First-principles data

crystal & symmetry & case & functional & result \\
\hline
orthorhombic Ta5Nb6Sb & Immm, no. 71 & 121Sb Mössbauer parameters & r²SCAN & Sb isomer shift relative to InSb 2.70 mm/s; Sb quadrupole interaction eQV_zz -1.38 mm/s; Sb-site V_zz 3.16 ×10²¹ V/m²; (V_xx − V_yy)/V_zz at the Sb site 0.67 \\
beta-LaSc3(BO3)4 & R32, no. 155 & - & r²SCAN & density of states effective mass for electrons 11 m0; N_c at 300 K 9.7e+20 cm^-3; energy of the next conduction band above the lowest one 0.01 eV; effective mass of holes 4.2 m0; valence band DOS mass 6.4 m0; effective density of states at the valence band edge at 300 K 4.1e+20 cm^-3 \\
triclinic C13H18N2O4S & P-1, no. 2 & - & r²SCAN+rVV10 shifted to the HSE06 gap & refractive index n (λ → ∞) 1.67; ε_∞ 2.79; optical constant n at 589 nm 1.69; birefringence Δn at long wavelengths 0.169; refractive-index anisotropy at 589 nm 0.186; ν_d 40 \\
pyrite-type NiF2 & - & - & r²SCAN+U & spacing between the uppermost valence band and the next one of like spin 0.13 eV \\